Calculated properties

r²SCAN gives an O atom (neighbours Zn at 1.95 Å (which has 4 O), Zn at 1.96 Å (4 O), Zn at 2.04 Å (5 O), In at 2.32 Å (5 O); 3.3 Å from the defect) at an O vacancy (charge +1; the missing O was bonded to 2 In, 1 Ga and 1 Zn; nearest metals In at 2.1 Å, Zn at 2.3 Å, In at 2.6 Å, In at 3.2 Å and Ga at 3.2 Å) in amorphous In-Ga-Zn oxide (In:Ga:Zn = 5:1:3) (remark: not checked against measurements; a learned potential made the glass; it may ionize in a larger cell; this form is never the stable one in HSE06) an isotropic component of the ¹⁷O hyperfine tensor of -68.0 MHz, a ¹⁷O hyperfine principal value (smallest in magnitude) of -55.2 MHz, an intermediate-magnitude principal component of the oxygen-17 hyperfine interaction of -55.4 MHz and a ¹⁷O hyperfine principal value (largest in magnitude) of -93.4 MHz.
LAK on r²SCAN geometries gives an O atom (neighbours Ga at 1.82 Å (which has 4 O), Zn at 1.92 Å (4 O), In at 2.06 Å (6 O); 2.37 Å from the defect) at interstitial H (charge 0; as H on metal; nearest metals Zn at 1.7 Å, Ga at 2.4 Å, Zn at 2.5 Å, Ga at 2.8 Å and In at 3.0 Å) in amorphous InGaZnO4 (cooled at 270 K/ps) (remark: a learned potential made the glass; the structure isn't a minimum in HSE06; this form is never the stable one in HSE06) an isotropic component of the ¹⁷O hyperfine tensor of -40.2 MHz, a ¹⁷O hyperfine principal value (smallest in magnitude) of -13.3 MHz, an intermediate-magnitude principal component of the oxygen-17 hyperfine interaction of -13.6 MHz and a ¹⁷O hyperfine principal value (largest in magnitude) of -93.6 MHz.
r²SCAN predicts that an O atom (neighbours Ga at 1.86 Å (which has 4 O), Ga at 1.93 Å (3 O), Ga at 1.96 Å (6 O); 3.17 Å from the defect) at interstitial H (charge 0; as a hydroxyl; nearest metals Ga at 2.4 Å, Ga at 2.6 Å, Ga at 2.6 Å, Ga at 3.2 Å and Ga at 3.2 Å) in amorphous form of Ga2O3 (remark: not checked against measurements; a learned potential made the glass; this form is never the stable one in HSE06) has an isotropic component of the ¹⁷O hyperfine tensor of -126 MHz, a ¹⁷O hyperfine principal value (smallest in magnitude) of -115 MHz, an intermediate-magnitude principal component of the oxygen-17 hyperfine interaction of -115 MHz and a ¹⁷O hyperfine principal value (largest in magnitude) of -148 MHz.
r²SCAN predicts that an O atom (neighbours Ga at 1.85 Å (which has 4 O), Zn at 1.92 Å (4 O), In at 2.08 Å (4 O); 3.16 Å from the defect) at an O vacancy holding one H (charge 0; as H on metal; the missing O was bonded to 1 In and 2 Ga; nearest metals Ga at 1.9 Å, In at 1.9 Å, Ga at 2.1 Å, Ga at 3.1 Å and Ga at 3.6 Å) in amorphous mixed oxide of indium, gallium and zinc in the atomic proportions 2:3:1 (remark: not checked against measurements; a learned potential made the glass; this form is never the stable one in HSE06) has an isotropic component of the ¹⁷O hyperfine tensor of -57.9 MHz, a ¹⁷O hyperfine principal value (smallest in magnitude) of -49.1 MHz, an intermediate-magnitude principal component of the oxygen-17 hyperfine interaction of -49.3 MHz and a ¹⁷O hyperfine principal value (largest in magnitude) of -75.4 MHz.
r²SCAN gives an O atom (neighbours Ga at 1.84 Å (which has 4 O), Ga at 1.87 Å (3 O), Ga at 1.93 Å (5 O); 2.26 Å from the defect) at an O vacancy (charge +1; the missing O was bonded to 1 Ga and 3 Zn; nearest metals Zn at 1.4 Å, Ga at 1.6 Å, Ga at 3.2 Å, Zn at 3.2 Å and Ga at 3.6 Å) in amorphous mixed oxide of indium, gallium and zinc in the atomic proportions 1:3:2 (remark: not checked against measurements; a learned potential made the glass; this form is never the stable one in HSE06) an isotropic component of the ¹⁷O hyperfine tensor of -45.5 MHz, a ¹⁷O hyperfine principal value (smallest in magnitude) of -33.2 MHz, an intermediate-magnitude principal component of the oxygen-17 hyperfine interaction of -33.5 MHz and a ¹⁷O hyperfine principal value (largest in magnitude) of -69.9 MHz.
r²SCAN predicts that an O atom (neighbours Ga at 1.81 Å (which has 3 O), Zn at 1.99 Å (5 O), Zn at 2.03 Å (3 O), Zn at 2.11 Å (4 O); 2.68 Å from the defect) at an O vacancy holding one H (charge 0; as H on metal; the missing O was bonded to 2 Ga and 1 Zn; nearest metals Zn at 1.6 Å, Ga at 1.8 Å, Zn at 3.0 Å, Ga at 3.0 Å and Zn at 3.4 Å) in a-GaZnO (Ga:Zn = 1:2) (remark: not checked against measurements; a learned potential made the glass; this form is never the stable one in HSE06) has an isotropic component of the ¹⁷O hyperfine tensor of -33.8 MHz, a ¹⁷O hyperfine principal value (smallest in magnitude) of -18.7 MHz, an intermediate-magnitude principal component of the oxygen-17 hyperfine interaction of -18.8 MHz and a ¹⁷O hyperfine principal value (largest in magnitude) of -64.0 MHz.
LAK on r²SCAN geometries gives an O atom (neighbours Zn at 1.90 Å (which has 3 O), Zn at 1.95 Å (4 O), In at 2.14 Å (6 O); 2.79 Å from the defect) at an O vacancy (charge +1; the missing O was bonded to 1 In and 3 Zn; nearest metals Zn at 1.7 Å, Zn at 1.7 Å, Zn at 1.9 Å, In at 2.4 Å and Ga at 3.6 Å) in amorphous mixed oxide of indium, gallium and zinc in the atomic proportions 1:1:4 (remark: not checked against measurements; a learned potential made the glass; this form is never the stable one in HSE06) an isotropic component of the ¹⁷O hyperfine tensor of -68.3 MHz, a ¹⁷O hyperfine principal value (smallest in magnitude) of -54.4 MHz, an intermediate-magnitude principal component of the oxygen-17 hyperfine interaction of -54.8 MHz and a ¹⁷O hyperfine principal value (largest in magnitude) of -95.7 MHz.
HSE06 on r²SCAN geometries gives an O atom (neighbours Ga at 1.94 Å (which has 5 O), In at 2.04 Å (3 O), In at 2.29 Å (7 O); 4.13 Å from the defect) at an O vacancy (charge +1; the missing O was bonded to 1 In and 2 Ga; nearest metals Ga at 1.5 Å, Ga at 2.1 Å, In at 2.2 Å, Ga at 3.4 Å and Ga at 3.4 Å) in a-InGaO (In:Ga = 1:2) (remark: not checked against measurements; a learned potential made the glass; this form is never the stable one in HSE06) an isotropic component of the ¹⁷O hyperfine tensor of -10.4 MHz, a ¹⁷O hyperfine principal value (smallest in magnitude) of -0.2 MHz, an intermediate-magnitude principal component of the oxygen-17 hyperfine interaction of 0.4 MHz and a ¹⁷O hyperfine principal value (largest in magnitude) of -31.3 MHz.
r²SCAN gives an O atom (neighbours Zn at 1.96 Å (which has 3 O), Zn at 1.96 Å (4 O), Zn at 1.98 Å (4 O), Zn at 2.14 Å (5 O); 3.2 Å from the defect) at an O vacancy holding one H (charge 0; as H on metal; the missing O was bonded to 1 In, 1 Ga and 2 Zn; nearest metals Zn at 1.7 Å, Zn at 1.9 Å, Ga at 2.2 Å, In at 2.3 Å and Zn at 2.8 Å) in amorphous mixed oxide of indium, gallium and zinc in the atomic proportions 1:3:6 (remark: not checked against measurements; a learned potential made the glass; it may ionize in a larger cell; this form is never the stable one in HSE06) an isotropic component of the ¹⁷O hyperfine tensor of -75.5 MHz, a ¹⁷O hyperfine principal value (smallest in magnitude) of -66.4 MHz, an intermediate-magnitude principal component of the oxygen-17 hyperfine interaction of -66.7 MHz and a ¹⁷O hyperfine principal value (largest in magnitude) of -93.5 MHz.
LAK on r²SCAN geometries gives an O atom (neighbours Zn at 1.92 Å (which has 5 O), In at 2.01 Å (4 O), In at 2.02 Å (5 O); 3.02 Å from the defect) at an O vacancy (charge +1; the missing O was bonded to 2 In and 1 Zn; nearest metals In at 2.0 Å, In at 2.1 Å, Zn at 2.3 Å, Zn at 2.9 Å and Ga at 3.6 Å) in amorphous In-Ga-Zn oxide (In:Ga:Zn = 2:1:2) (remark: not checked against measurements; a learned potential made the glass; it may ionize in a larger cell; this form is never the stable one in HSE06) an isotropic component of the ¹⁷O hyperfine tensor of -40.9 MHz, a ¹⁷O hyperfine principal value (smallest in magnitude) of -33.5 MHz, an intermediate-magnitude principal component of the oxygen-17 hyperfine interaction of -34.0 MHz and a ¹⁷O hyperfine principal value (largest in magnitude) of -55.1 MHz.
LAK on r²SCAN geometries predicts that an O atom (neighbours Ga at 1.84 Å (which has 3 O), Ga at 1.87 Å (4 O), Zn at 1.94 Å (3 O); 2.91 Å from the defect) at an O vacancy (charge +1; the missing O was bonded to 2 Ga and 2 Zn; nearest metals Ga at 1.9 Å, Zn at 1.9 Å, Zn at 2.5 Å, Zn at 3.0 Å and Ga at 3.1 Å) in a-GaZnO (Ga:Zn = 1:1) (remark: not checked against measurements; a learned potential made the glass; this form is never the stable one in HSE06) has an isotropic component of the ¹⁷O hyperfine tensor of -91.0 MHz, a ¹⁷O hyperfine principal value (smallest in magnitude) of -83.0 MHz, an intermediate-magnitude principal component of the oxygen-17 hyperfine interaction of -83.0 MHz and a ¹⁷O hyperfine principal value (largest in magnitude) of -106 MHz.
HSE06 on r²SCAN geometries gives an O atom (neighbours Ga at 1.82 Å (which has 3 O), Ga at 1.86 Å (4 O), Ga at 2.35 Å (5 O); 2.84 Å from the defect) at an O vacancy holding one H (charge 0; as H on metal; the missing O was bonded to 3 Ga and 1 Zn; nearest metals Ga at 1.6 Å, Ga at 1.9 Å, Ga at 2.3 Å, Zn at 2.7 Å and Ga at 3.4 Å) in amorphous Ga-Zn oxide (Ga:Zn = 5:1) (remark: not checked against measurements; a learned potential made the glass; this form is never the stable one in HSE06) an isotropic component of the ¹⁷O hyperfine tensor of -64.0 MHz, a ¹⁷O hyperfine principal value (smallest in magnitude) of -43.0 MHz, an intermediate-magnitude principal component of the oxygen-17 hyperfine interaction of -44.0 MHz and a ¹⁷O hyperfine principal value (largest in magnitude) of -106 MHz.
LAK on r²SCAN geometries gives an O atom (neighbours Ga at 1.89 Å (which has 4 O), Ga at 1.95 Å (3 O), Ga at 2.02 Å (5 O); 2.61 Å from the defect) at an O vacancy (charge +1; the missing O was bonded to 3 Ga; nearest metals Ga at 1.8 Å, Ga at 2.2 Å, Ga at 2.2 Å, Ga at 2.7 Å and Ga at 3.4 Å) in amorphous In-Ga oxide (In:Ga = 1:5) (remark: not checked against measurements; a learned potential made the glass; this form is never the stable one in HSE06) an isotropic component of the ¹⁷O hyperfine tensor of -79.0 MHz, a ¹⁷O hyperfine principal value (smallest in magnitude) of -69.0 MHz, an intermediate-magnitude principal component of the oxygen-17 hyperfine interaction of -69.0 MHz and a ¹⁷O hyperfine principal value (largest in magnitude) of -98.0 MHz.
r²SCAN gives an O atom (neighbours Zn at 2.06 Å (which has 5 O), In at 2.11 Å (4 O), In at 2.14 Å (5 O), Ga at 2.20 Å (5 O); 2.65 Å from the defect) at an O vacancy (charge +1; the missing O was bonded to 1 In, 1 Ga and 2 Zn; nearest metals Zn at 1.8 Å, In at 2.0 Å, Zn at 2.3 Å, Ga at 2.5 Å and Zn at 3.2 Å) in amorphous mixed oxide of indium, gallium and zinc in the atomic proportions 1:1:2 (remark: not checked against measurements; a learned potential made the glass; it may ionize in a larger cell; this form is never the stable one in HSE06) an isotropic component of the ¹⁷O hyperfine tensor of -78.0 MHz, a ¹⁷O hyperfine principal value (smallest in magnitude) of -65.0 MHz, an intermediate-magnitude principal component of the oxygen-17 hyperfine interaction of -65.0 MHz and a ¹⁷O hyperfine principal value (largest in magnitude) of -104 MHz.
r²SCAN predicts that an O atom (neighbours Ga at 1.98 Å (which has 3 O), In at 2.17 Å (5 O), Zn at 2.17 Å (3 O), In at 2.21 Å (6 O); 2.8 Å from the defect) at an O vacancy holding one H (charge 0; as H on metal; the missing O was bonded to 3 In and 1 Zn; nearest metals Ga at 1.7 Å, In at 1.8 Å, In at 2.3 Å, Zn at 2.9 Å and In at 3.6 Å) in amorphous In-Ga-Zn oxide (In:Ga:Zn = 2:1:1) (remark: not checked against measurements; a learned potential made the glass; this form is never the stable one in HSE06) has an isotropic component of the ¹⁷O hyperfine tensor of -76.0 MHz, a ¹⁷O hyperfine principal value (smallest in magnitude) of -65.0 MHz, an intermediate-magnitude principal component of the oxygen-17 hyperfine interaction of -65.0 MHz and a ¹⁷O hyperfine principal value (largest in magnitude) of -99.0 MHz.
HSE06 on r²SCAN geometries predicts that an O atom (neighbours Zn at 1.95 Å (which has 4 O), Zn at 1.97 Å (4 O), In at 2.19 Å (6 O), In at 2.30 Å (6 O); 2.44 Å from the defect) at interstitial H (charge 0; as H on metal; nearest metals Zn at 1.7 Å, In at 2.4 Å, Zn at 2.8 Å, In at 2.9 Å and Zn at 3.1 Å) in a-InZnO (In:Zn = 1:2) (remark: a learned potential made the glass; the structure isn't a minimum in HSE06; this form is never the stable one in HSE06) has an isotropic component of the ¹⁷O hyperfine tensor of -31.8 MHz, a ¹⁷O hyperfine principal value (smallest in magnitude) of -1.2 MHz, an intermediate-magnitude principal component of the oxygen-17 hyperfine interaction of -1.7 MHz and a ¹⁷O hyperfine principal value (largest in magnitude) of -92.4 MHz.